| Formula | Symmetry | Case | Method | Remark | Result |
|---|---|---|---|---|---|
| Ti-Nb-Al compound Ti3Nb2Al2 | R-3m, No. 166 | neutral niobium-on-titanium antisite defect (Nb_Ti) (next to 6 Al, 2 Nb and 6 Ti), supercell size: 28 atoms | GGA-PBEsol | - | DOS near E_F (about ±0.4 eV) 1.061 states/eV per atom |
| hafnium zinc carbide Hf2ZnC | P6_3/mmc, No. 194 | boron at the carbon position (B_C), 1 of 8 replaced | r²SCAN | - | DOS near E_F (about ±0.4 eV) 0.542 states/eV per atom |
| titanium tantalum antimonide Ti5TaSb2 | P-4m2, No. 115 | neutral titanium-on-tantalum antisite defect (Ti_Ta), supercell size: 32 atoms | r²SCAN+SOC | - | DOS near E_F (about ±0.4 eV) 1.323 states/eV per atom |
| W3VS6Se2 | Imm2, No. 44 | neutral sulfur-on-selenium antisite defect (S_Se), supercell size: 24 atoms | r²SCAN | - | DOS near E_F (about ±0.4 eV) 0.284 states/eV per atom |
| aluminum carbide Al3C | R-3m, No. 166 | silicon at the aluminum position (Si_Al) (12-fold site), 1 of 21 replaced | TASK | - | DOS near E_F (about ±0.4 eV) 0.190 states/eV per atom |
| palladium tin phosphide Pd2SnP | Pnma, No. 62 | arsenic at the phosphorus position (As_P), 1 of 8 replaced | HSE | - | DOS near E_F (about ±0.4 eV) 0.230 states/eV per atom |
| Ga8SiGe3O4 | C2 | - | GGA-PBEsol | - | DOS near E_F (about ±0.4 eV) 0.112 states/eV per atom; energy of mixing ΔE_mix (reference states: Ga2SiO and Ga2GeO, both in space group I-42d) 0.303 meV/atom |
| Au-In compound Au7In3 | P-3c1, No. 165 | mercury at the gold position (Hg_Au) (next to 7 Au and 3 In), 1 of 42 replaced | LDA | - | DOS near E_F (about ±0.4 eV) 0.262 states/eV per atom |
| manganese selenide MnSe | P4/nmm, No. 129 | antimony at the manganese position (Sb_Mn), 1 of 16 replaced | rVV10 | - | DOS near E_F (about ±0.4 eV) 0.217 states/eV per atom; spin polarization near the Fermi level -36.06 %; cell spin magnetic moment 3.988 Bohr magnetons; highest spin moment of any atom 3.702 Bohr magnetons |
| yttrium nickel arsenide Y2NiAs2 | P6_3/mmc, No. 194 | erbium at the yttrium position (Er_Y), 1 of 12 replaced | HSE | - | DOS near E_F (about ±0.4 eV) 0.195 states/eV per atom; spin polarization near the Fermi level 1.03 %; cell spin magnetic moment 3.016 Bohr magnetons; highest spin moment of any atom 3.014 Bohr magnetons |
| Ta-Nb-Mo compound Ta5NbMo6 | Immm, No. 71 | neutral niobium-on-tantalum antisite defect (Nb_Ta) (site 1 of 3), supercell size: 24 atoms | GGA-PBEsol | - | DOS near E_F (about ±0.4 eV) 0.716 states/eV per atom |
| Sc6Te2Se | C2/m, No. 12 | - | r²SCAN-L | - | DOS near E_F (about ±0.4 eV) 0.863 states/eV per atom |
| Hf2Se3 | P-31c | neutral Hf interstitial, 40-atom cell | MS2 | - | DOS near E_F (about ±0.4 eV) 0.503 states/eV per atom |
| Pd6Bi5AsSb2 | P1, No. 1 | closely spaced impurity pair | HSE | - | DOS near E_F (about ±0.4 eV) 0.367 states/eV per atom |
| strontium nickel germanide Sr3Ni4Ge4 | I-43m, No. 217 | neutral germanium-on-nickel antisite defect (Ge_Ni), supercell size: 33 atoms | BEEF-vdW | - | DOS near E_F (about ±0.4 eV) 0.572 states/eV per atom |
| strontium magnesium palladium germanide SrMgPdGe2 | I-4m2, No. 119 | cadmium at the palladium position (Cd_Pd), 1 of 5 replaced | HSE | - | DOS near E_F (about ±0.4 eV) 0.225 states/eV per atom |
| 1T-NbSe2 | P-3m1, No. 164 | zinc at the niobium position (Zn_Nb), 1 of 9 replaced | optB88-vdW | - | DOS near E_F (about ±0.4 eV) 0.497 states/eV per atom |
| YNi4As2 | P42/mnm | neutral Ni-on-As antisite, 28-atom cell | HSEsol | - | DOS near E_F (about ±0.4 eV) 0.499 states/eV per atom |
| tungsten germanide WGe2 | I4/mmm, No. 139 | magnesium at the germanium position (Mg_Ge), 1 of 18 replaced | HISS | - | DOS near E_F (about ±0.4 eV) 0.227 states/eV per atom |
| hafnium zirconium niobium nitride HfZr3NbN5 | I4mm, No. 107 | neutral niobium-on-hafnium antisite defect (Nb_Hf), supercell size: 50 atoms | HSE | doubtful: the cells may differ in a second way, such as a distortion that only some of them made, so their differences needn't come from the stated change | DOS near E_F (about ±0.4 eV) 0.270 states/eV per atom |
| Co3Ni3Cu | P63/m | - | GGA-PBEsol | - | DOS near E_F (about ±0.4 eV) 1.145 states/eV per atom; spin polarization near the Fermi level -68.43 %; Voigt–Reuss–Hill shear modulus 91.28 GPa; Young's modulus (Voigt–Reuss–Hill average) 241.2 GPa; second-order elastic constant C11 362.8 GPa; second-order elastic constant C12 178.0 GPa |
| Li3Tl | Fm-3m | - | HSE | - | DOS near E_F (about ±0.4 eV) 0.344 states/eV per atom |
| CaPtSiGe2 | I4mm | La substituting for Ca, 20% La | HSE | - | DOS near E_F (about ±0.4 eV) 0.262 states/eV per atom |
| Sc-Pd-Ni-Ga compound ScPdNiGa | F-43m, No. 216 | - | HSE | - | DOS near E_F (about ±0.4 eV) 0.428 states/eV per atom |